First-principles data

ordered ZrS$_{1.75}$Se$_{0.25}$ in R3m, #160 by PBE => heat of formation -1.53 eV/atom
SrTiSi$_2$ in Pmc2$_1$, #26 by PW91 (remark: doubtful: it includes the strain energy of another functional's geometry) => heat of formation -0.29 eV/atom
ordered W$_{0.5}$Mo$_{0.5}$P$_{1.5}$As$_{0.5}$ in Cm, #8 by TPSS (remark: doubtful: it includes the strain energy of another functional's geometry) => heat of formation -0.37 eV/atom
Pb$_2$LaNbO$_6$ in Fm-3m, #225 by MACE-MPA-0 (machine-learned potential) => heat of formation -2.23 eV/atom
1T-zirconium(IV) selenide by optB88-vdW => heat of formation -1.40 eV/atom
ordered VSi$_{0.75}$Ge$_{0.25}$ in Pmmm, #47 by PBEsol (remark: doubtful: it includes the strain energy of another functional's geometry) => heat of formation -0.32 eV/atom
CdZnNb$_2$O$_7$ in C2, #5 by PBE => heat of formation -2.12 eV/atom
ordered Hf$_{0.5}$Zr$_{0.5}$O$_2$ in R-3m, #166 by PBEsol => heat of formation -3.54 eV/atom
ordered Cd$_{0.25}$Zn$_{0.75}$O in I-42m, #121 by PBE+D4 (remark: doubtful: it includes the strain energy of another functional's geometry) => heat of formation -1.37 eV/atom
Ta$_3$Mo$_2$VC$_6$ in Pm, #6 by SevenNet-0 (machine-learned potential) => heat of formation -0.39 eV/atom
MnGa2O4 in Fd-3m by PBEsol (remark: not the ground state) => heat of formation -1.81 eV/atom
Ti$_3$CoPd$_2$Ge$_3$ in Amm2, #38 by r2SCAN (remark: doubtful: it includes the strain energy of another functional's geometry) => heat of formation -0.65 eV/atom
Ga3AlSb4 in Cm, Cm order with 46% unlike pairs by PBE+D3(BJ) => heat of formation -0.11 eV/atom
AlB$_2$N$_2$P in Imm2, #44 by LDA (remark: doubtful: it includes the strain energy of another functional's geometry) => heat of formation -0.84 eV/atom
ordered Cd$_{0.5}$Zn$_{0.5}$Te in R-3m, #166 by PET-OMAD-S (machine-learned potential) => heat of formation -0.21 eV/atom
Sr$_2$TiSnO$_6$ in P4/mmm, #123 by SevenNet-0 (machine-learned potential) => heat of formation -2.70 eV/atom
ordered GaSe$_{0.75}$S$_{0.25}$ in P3m1, #156 by PBE+D3 => heat of formation -0.63 eV/atom
Sr$_3$In in Fm-3m, #225 by PBE+D3 => heat of formation -0.20 eV/atom
Cs$_2$AgLaCl$_6$ in Fm-3m, #225 by RPBE => heat of formation -2.11 eV/atom
ordered HfSi$_{0.5}$Ge$_{0.5}$ in Pmmm, #47 by r2SCAN => heat of formation -0.46 eV/atom
InBSF4 in F-43m by SevenNet-l3i5 (machine-learned potential) => heat of formation -1.88 eV/atom
In$_7$N$_4$P$_3$ in R3m, #160 by PBE (remark: doubtful: it includes the strain energy of another functional's geometry) => heat of formation 0.06 eV/atom
EuAgSi2 in I41/amd by PBE+U => heat of formation -0.34 eV/atom
BaSn$_2$S$_3$ in Cmcm, #63 by PET-OMat-S (machine-learned potential) => heat of formation -0.60 eV/atom
InAl$_5$P$_6$ in Cm, #8 by PBE => heat of formation -0.56 eV/atom
VSe (vanadium(II) selenide) in P6$_3$mc, #186 by PET-OMat-S (machine-learned potential) => heat of formation -0.27 eV/atom
TiSnS$_4$ in Imma, #74 by PBE => heat of formation -0.77 eV/atom
WZr3Si2Ge2 in Pm by vdW-DF-cx (remark: doubtful: it includes the strain energy of another functional's geometry) => heat of formation -0.57 eV/atom
Ge5S3Se2 in Imm2 by PBE => heat of formation -0.21 eV/atom
ordered ScIn$_{0.5}$Ga$_{0.5}$S$_3$ in Cm, #8 by PBEsol => heat of formation -1.22 eV/atom
ReW2S3Se3, sheet by rVV10 (remark: doubtful: it includes the strain energy of another functional's geometry) => heat of formation -0.35 eV/atom
Cu1 Li1 O6 Ta2 in No. 155 by PBE (remark: doubtful: it includes the strain energy of another functional's geometry) => heat of formation -2.32 eV/atom